Simulation summary

[RPBE//r²SCAN+rVV10] bare (110) surface of rutile SnO₂, reaction Sn(CH3COO)2* + CH3COOH(g) → Sn(CH3COO)3* + H* (on O) at a top Sn atom (originally bonded to 5 O), cell area 1.29 nm² (remark: not checked against measurements; a state may be metastable; sensitive to the slab's thickness): ΔE_rxn for the ligand-uptake step = 0.07 eV